DFT results

[r2SCAN+rVV10] Na6SeS5 (#157), (11-21) surface plane (remark: may be polar): surface energy σ = 0.50 J/m^2
[r2SCAN meta-GGA] InHf (#63), (001) surface plane: surface energy σ = 1.32 J/m^2
[r2SCAN meta-GGA] Ni2CaO4 (#70), (113) surface plane (remark: may be polar): surface energy σ = 0.89 J/m^2
[r2SCAN+rVV10] GaCuAgBS4 (#7), (010) surface plane: surface energy σ = 0.45 J/m^2
[r2SCAN meta-GGA] Sc5O2N3 (#12), (301) surface plane: surface energy σ = 1.41 J/m^2
[r2SCAN meta-GGA] AlFe4Ti2Sb (#123), (001) surface plane, nonmagnetic calculation (remark: may be polar): surface energy σ = 2.88 J/m^2
[r2SCAN+rVV10] SnZnRu2 (#194), (10-10) surface plane: surface energy σ = 1.81 J/m^2
[r2SCAN meta-GGA] TlCd2O5B (#10), (110) surface plane (remark: may be polar): surface energy σ = 0.98 J/m^2
[r2SCAN meta-GGA] YZrRe3Os (P63mc), (10-10) surface: surface energy σ = 2.49 J/m^2
[r2SCAN meta-GGA] Co3Sc2Si5 (#15), (001) surface plane: surface energy σ = 1.57 J/m^2
[r2SCAN meta-GGA] Zr5BaP6 (#164), (10-11) surface plane (remark: perhaps lowered by a distortion): surface energy σ = 1.10 J/m^2
[r2SCAN+rVV10] Ca3Sn2GeTe6 (P-3m1), (0001) surface: surface energy σ = 0.41 J/m^2
[r2SCAN meta-GGA] alpha-Sn2Bi2O7 (#9), (100) surface plane (remark: may be polar): surface energy σ = 1.13 J/m^2
[r2SCAN+rVV10] Pt2AsP3 (R-3), (10-11) surface: surface energy σ = 1.71 J/m^2
[r2SCAN meta-GGA] Tl4Au2Ca5 (#55), (010) surface plane: surface energy σ = 0.75 J/m^2
[r2SCAN meta-GGA] Sn3Ac (#166), (01-12) surface plane: surface energy σ = 0.57 J/m^2